ZnEt2 adsorbed on InP(100)-(2×2), ending in P dimers with one H each, molecularly adsorbed at 0.72 per nm² by r2SCAN+rVV10 => shortest Zn-P bond length between adsorbate and surface 2.94 angstrom, largest Δr(Zn–C) upon adsorption 0.017 angstrom